Computed values

1. monoclinic hafnia, interstitial W, charge +3, spin 1/2, about C1 symmetry, nucleus: Hf with 7 O at 2.07 to 2.21 Å, 2.85 Å from the atom with the most spin: HSE06 (remark: hardly checked against measurements for such a metal; the isotropic part lacks core polarization) smallest-magnitude principal value of the ¹⁷⁷Hf hyperfine tensor -3.92 MHz, ¹⁷⁷Hf A-tensor eigenvalue of intermediate magnitude -7.07 MHz, ¹⁷⁷Hf A-tensor eigenvalue of largest magnitude 7.14 MHz
2. ordered Hf0.5Zr0.5O2 (space group Pc), Si replacing Hf, polar orthorhombic phase, Hf and Zr in alternate (001) planes, charge -1, spin 1/2, about C1 symmetry, nucleus: Hf with 7 O at 2.11 to 2.26 Å, 3.28 Å from the atom with the most spin: HSE06 (remark: the isotropic part lacks core polarization) smallest-magnitude principal value of the ¹⁷⁷Hf hyperfine tensor 9.68 MHz, ¹⁷⁷Hf A-tensor eigenvalue of intermediate magnitude 10.0 MHz, ¹⁷⁷Hf A-tensor eigenvalue of largest magnitude 12.3 MHz